Calculated properties

ZnBe(SeCN)4 (space group P-4) was studied in DFT (r2SCAN), where its formation energy per atom equals 0.01 eV per atom.
Within hybrid DFT (HSE06), double perovskite Ba2ZnUO6 is found to have a theoretical minimum direct band gap of 3.62 eV and a theoretical band gap including spin-orbit coupling of 3.27 eV.